DFT results

Ti4PbSiN2 [P-6m2], fixed Ti4SnSiN2 cell
functional: PET-OMat-S (machine-learned potential)
shear modulus (Hill average): 82.83 GPa
Young's modulus (Hill average): 213.6 GPa
elastic constant C11: 259.8 GPa
elastic constant C12: 109.6 GPa
elastic constant C13: 124.6 GPa
elastic constant C33: 286.6 GPa

Hf2ZnAl [P4/mmm]
functional: MACE-MPA-0 (machine-learned potential)
shear modulus (Hill average): 55.35 GPa
Young's modulus (Hill average): 141.6 GPa
energy relative to the Pmmm structure: -2.93 meV/atom
Poisson's ratio (Hill average): 0.280
longitudinal speed of sound in a polycrystal: 4.222 km/s
transverse speed of sound in a polycrystal: 2.336 km/s

SrPb2Te3 [Immm]
functional: PET-OMat-S (machine-learned potential)
shear modulus (Hill average): 19.48 GPa
Young's modulus (Hill average): 49.43 GPa
Poisson's ratio (Hill average): 0.269
longitudinal speed of sound in a polycrystal: 3.026 km/s
transverse speed of sound in a polycrystal: 1.701 km/s
elastic Debye temperature: 170.1 K

Ti6Ga2Se [Fm-3m]
functional: DFT-PBEsol
shear modulus (Hill average): 38.74 GPa
Young's modulus (Hill average): 104.3 GPa
elastic constant C11: 157.3 GPa
elastic constant C12: 91.26 GPa
elastic constant C44: 43.10 GPa

NbZn2Co [P4/mmm]
functional: SevenNet-0 (machine-learned potential)
shear modulus (Hill average): 34.13 GPa
Young's modulus (Hill average): 96.07 GPa
elastic constant C11: 219.9 GPa
elastic constant C12: 174.4 GPa
elastic constant C13: 130.2 GPa
elastic constant C33: 246.2 GPa

TlSiP [R3m]
functional: DFT-PBEsol
shear modulus (Hill average): 33.87 GPa
Young's modulus (Hill average): 86.29 GPa
elastic constant C11: 107.4 GPa
elastic constant C12: 41.93 GPa
elastic constant C13: 34.00 GPa
elastic constant C33: 139.9 GPa

BeCN2 [I-42d]
functional: BEEF-vdW
shear modulus (Hill average): 51.09 GPa
Young's modulus (Hill average): 131.3 GPa
elastic constant C11: 124.6 GPa
elastic constant C12: 37.50 GPa
elastic constant C13: 99.52 GPa

Ba2MgSe2F2 [P-4m2]
functional: DFT-r2SCAN
shear modulus (Hill average): 26.03 GPa
Young's modulus (Hill average): 66.43 GPa
elastic constant C11: 95.43 GPa
elastic constant C12: 21.50 GPa
elastic constant C13: 36.93 GPa